Calculated properties

[MACE-MPA-0 (machine-learned potential)] Ba2CaTaS6 (space group C2/m): formation energy from the elements = -1.5 eV atom⁻¹
[HSE06] BaLaCu2Bi2 (space group P-3m1): atomic volume = 29 Å3/atom